[r2SCAN+rVV10 shifted to the HSE06 gap] LiPtBr4 (space group P21/c): refractive index in the long-wavelength limit = 2.43, high-frequency relative permittivity = 5.89, RI at 589 nm = 2.36, long-wavelength birefringence = 0.331, birefringence (λ = 589 nm) = 0.866, photon energy at which the direct absorption coefficient reaches 1 μm⁻¹ = 1.69 eV
[r2SCAN shifted to the HSE06 gap] RbK3(SeO4)2 (space group P-3m1): refractive index in the long-wavelength limit = 1.57, high-frequency relative permittivity = 2.47, RI at 589 nm = 1.58, long-wavelength birefringence = 0.021, birefringence (λ = 589 nm) = 0.022, Abbe number Vd = 58
[r2SCAN shifted to the HSE06 gap with spin–orbit coupling] ThPoO (space group P4/nmm): refractive index in the long-wavelength limit = 3.23, high-frequency relative permittivity = 10.5, RI at 589 nm = 3.62, long-wavelength birefringence = 0.568, birefringence (λ = 589 nm) = 0.322, photon energy at which the direct absorption coefficient reaches 1 μm⁻¹ = 0.63 eV
[r2SCAN+rVV10 shifted to the HSE06 gap] C26H28CoN4O12 (space group P-1): refractive index in the long-wavelength limit = 1.66, high-frequency relative permittivity = 2.75, RI at 589 nm = 1.69, long-wavelength birefringence = 0.219, birefringence (λ = 589 nm) = 0.238, Abbe number Vd = 33
[r2SCAN shifted to the HSE06 gap] Li3Mg2TaO6 (space group C2/m): refractive index in the long-wavelength limit = 1.84, high-frequency relative permittivity = 3.39, RI at 589 nm = 1.87, long-wavelength birefringence = 0.050, birefringence (λ = 589 nm) = 0.053, Abbe number Vd = 45
[r2SCAN shifted to the HSE06 gap] Li3CeNp2Se6 (space group C2/m): refractive index in the long-wavelength limit = 2.52, high-frequency relative permittivity = 6.37, RI at 589 nm = 3.11, long-wavelength birefringence = 0.316, birefringence (λ = 589 nm) = 1.057, photon energy at which the direct absorption coefficient reaches 1 μm⁻¹ = 2.03 eV
[r2SCAN+rVV10 shifted to the HSE06 gap] WMo3Te2Se6 (space group P-6m2): refractive index in the long-wavelength limit = 3.73, high-frequency relative permittivity = 13.9, RI at 589 nm = 4.40, long-wavelength birefringence = 0.783, birefringence (λ = 589 nm) = 1.083, photon energy at which the direct absorption coefficient reaches 1 μm⁻¹ = 1.39 eV
[r2SCAN shifted to the HSE06 gap] Li2Cu2HfS4 (space group C2/m): refractive index in the long-wavelength limit = 2.69, high-frequency relative permittivity = 7.24, RI at 589 nm = 3.01, long-wavelength birefringence = 0.310, birefringence (λ = 589 nm) = 0.517, photon energy at which the direct absorption coefficient reaches 1 μm⁻¹ = 1.69 eV
[r2SCAN shifted to the HSE06 gap] Li2Ca2IrO6 (space group C2/m): refractive index in the long-wavelength limit = 2.12, high-frequency relative permittivity = 4.49, RI at 589 nm = 2.35, long-wavelength birefringence = 0.163, birefringence (λ = 589 nm) = 0.251, photon energy at which the direct absorption coefficient reaches 1 μm⁻¹ = 2.35 eV
[r2SCAN+rVV10 shifted to the HSE06 gap] C11H11F3N2O4S (space group P-1): refractive index in the long-wavelength limit = 1.69, high-frequency relative permittivity = 2.87, RI at 589 nm = 1.75, long-wavelength birefringence = 0.418, birefringence (λ = 589 nm) = 0.509, Abbe number Vd = 16
[r2SCAN shifted to the HSE06 gap] HgGeWO6 (space group P312): refractive index in the long-wavelength limit = 2.24, high-frequency relative permittivity = 5.04, RI at 589 nm = 2.34, long-wavelength birefringence = 0.066, birefringence (λ = 589 nm) = 0.063, Abbe number Vd = 17
[r2SCAN shifted to the HSE06 gap] Ba4TiIr2O10 (space group Cmc21): refractive index in the long-wavelength limit = 2.31, high-frequency relative permittivity = 5.36, RI at 589 nm = 2.22, long-wavelength birefringence = 0.207, birefringence (λ = 589 nm) = 0.311, photon energy at which the direct absorption coefficient reaches 1 μm⁻¹ = 1.76 eV
[r2SCAN+U+rVV10 shifted to the HSE06 gap] tungsten(III) chloride (space group P1): refractive index in the long-wavelength limit = 2.53, high-frequency relative permittivity = 6.42, RI at 589 nm = 3.12, long-wavelength birefringence = 0.092, birefringence (λ = 589 nm) = 0.439, photon energy at which the direct absorption coefficient reaches 1 μm⁻¹ = 1.08 eV
[r2SCAN shifted to the HSE06 gap] NH4Sb4F13 (space group I-4): refractive index in the long-wavelength limit = 1.64, high-frequency relative permittivity = 2.69, RI at 589 nm = 1.66, long-wavelength birefringence = 0.026, birefringence (λ = 589 nm) = 0.029, Abbe number Vd = 40
[r2SCAN+rVV10 shifted to the HSE06 gap] Cs6AtBr5 (space group C2/m): refractive index in the long-wavelength limit = 1.65, high-frequency relative permittivity = 2.74, RI at 589 nm = 1.68, long-wavelength birefringence = 0.001, birefringence (λ = 589 nm) = 0.001, Abbe number Vd = 32
[r2SCAN+rVV10 shifted to the HSE06 gap] TlHgBrF2 (space group P21/m): refractive index in the long-wavelength limit = 2.07, high-frequency relative permittivity = 4.28, RI at 589 nm = 2.17, long-wavelength birefringence = 0.129, birefringence (λ = 589 nm) = 0.167, Abbe number Vd = 11
[r2SCAN shifted to the HSE06 gap] Na2AuNpO6 (space group C2/m): refractive index in the long-wavelength limit = 2.23, high-frequency relative permittivity = 4.96, RI at 589 nm = 2.43, long-wavelength birefringence = 0.364, birefringence (λ = 589 nm) = 0.572, photon energy at which the direct absorption coefficient reaches 1 μm⁻¹ = 2.30 eV
[r2SCAN+rVV10 shifted to the HSE06 gap] AgPuCl4 (space group C2/m): refractive index in the long-wavelength limit = 1.82, high-frequency relative permittivity = 3.32, RI at 589 nm = 1.85, long-wavelength birefringence = 0.082, birefringence (λ = 589 nm) = 0.090, Abbe number Vd = 38
[r2SCAN shifted to the HSE06 gap] K4AgF5 (space group I4/m): refractive index in the long-wavelength limit = 1.46, high-frequency relative permittivity = 2.14, RI at 589 nm = 1.47, long-wavelength birefringence = 0.008, birefringence (λ = 589 nm) = 0.010, Abbe number Vd = 71
[r2SCAN shifted to the HSE06 gap] Na2LiAg3Cl6 (space group C2/m): refractive index in the long-wavelength limit = 1.81, high-frequency relative permittivity = 3.28, RI at 589 nm = 1.84, long-wavelength birefringence = 0.002, birefringence (λ = 589 nm) = 0.003, Abbe number Vd = 39
[r2SCAN+U shifted to the HSE06 gap] Ca3Co2Si4O14 (space group Cm): refractive index in the long-wavelength limit = 1.71, high-frequency relative permittivity = 2.92, RI at 589 nm = 1.75, long-wavelength birefringence = 0.061, birefringence (λ = 589 nm) = 0.078, Abbe number Vd = 21
[r2SCAN+U shifted to the HSE06 gap] LiFeW2O8 (space group C2/c): refractive index in the long-wavelength limit = 2.23, high-frequency relative permittivity = 4.97, RI at 589 nm = 2.31, long-wavelength birefringence = 0.134, birefringence (λ = 589 nm) = 0.155, Abbe number Vd = 19
[r2SCAN shifted to the HSE06 gap] Bi2(SO4)3 (space group C2/c): refractive index in the long-wavelength limit = 1.75, high-frequency relative permittivity = 3.08, RI at 589 nm = 1.78, long-wavelength birefringence = 0.019, birefringence (λ = 589 nm) = 0.021, Abbe number Vd = 40
[r2SCAN shifted to the HSE06 gap] Pb3Y2Sn3S12 (space group Pmc21): refractive index in the long-wavelength limit = 2.89, high-frequency relative permittivity = 8.36, RI at 589 nm = 3.28, long-wavelength birefringence = 0.057, birefringence (λ = 589 nm) = 0.163, photon energy at which the direct absorption coefficient reaches 1 μm⁻¹ = 1.93 eV
[r2SCAN shifted to the HSE06 gap] K3ReF8 (space group P63mc): refractive index in the long-wavelength limit = 1.52, high-frequency relative permittivity = 2.30, RI at 589 nm = 1.53, long-wavelength birefringence = 0.001, birefringence (λ = 589 nm) = 0.000, Abbe number Vd = 60
[r2SCAN shifted to the HSE06 gap] KGdPdO3 (space group C2/m): refractive index in the long-wavelength limit = 2.16, high-frequency relative permittivity = 4.67, RI at 589 nm = 2.26, long-wavelength birefringence = 0.307, birefringence (λ = 589 nm) = 0.403, photon energy at which the direct absorption coefficient reaches 1 μm⁻¹ = 3.07 eV
[r2SCAN+rVV10 shifted to the HSE06 gap] FrFeSe2 (space group C2/c): refractive index in the long-wavelength limit = 2.29, high-frequency relative permittivity = 5.25, RI at 589 nm = 2.57, long-wavelength birefringence = 0.267, birefringence (λ = 589 nm) = 0.422, photon energy at which the direct absorption coefficient reaches 1 μm⁻¹ = 2.46 eV
[r2SCAN+U shifted to the HSE06 gap] In2UBr6 (space group P21/c): refractive index in the long-wavelength limit = 2.00, high-frequency relative permittivity = 3.99, RI at 589 nm = 2.08, long-wavelength birefringence = 0.011, birefringence (λ = 589 nm) = 0.013, photon energy at which the direct absorption coefficient reaches 1 μm⁻¹ = 2.71 eV
[r2SCAN+U+rVV10 shifted to the HSE06 gap] RbCoBr3 (space group P63/mmc): refractive index in the long-wavelength limit = 1.85, high-frequency relative permittivity = 3.42, RI at 589 nm = 1.89, long-wavelength birefringence = 0.022, birefringence (λ = 589 nm) = 0.023, Abbe number Vd = 27
[r2SCAN+rVV10 shifted to the HSE06 gap] K2NaNpBr8 (space group P2/m): refractive index in the long-wavelength limit = 1.78, high-frequency relative permittivity = 3.19, RI at 589 nm = 1.92, long-wavelength birefringence = 0.099, birefringence (λ = 589 nm) = 0.188, photon energy at which the direct absorption coefficient reaches 1 μm⁻¹ = 2.10 eV
[r2SCAN+rVV10 shifted to the HSE06 gap] C10H8N2O6V2Zn (space group P-1): refractive index in the long-wavelength limit = 1.97, high-frequency relative permittivity = 3.87, RI at 589 nm = 2.05, long-wavelength birefringence = 0.369, birefringence (λ = 589 nm) = 0.431, Abbe number Vd = 16
[r2SCAN+rVV10 shifted to the HSE06 gap] CsCaVS4 (space group P21/m): refractive index in the long-wavelength limit = 2.31, high-frequency relative permittivity = 5.33, RI at 589 nm = 2.54, long-wavelength birefringence = 0.076, birefringence (λ = 589 nm) = 0.120, photon energy at which the direct absorption coefficient reaches 1 μm⁻¹ = 2.72 eV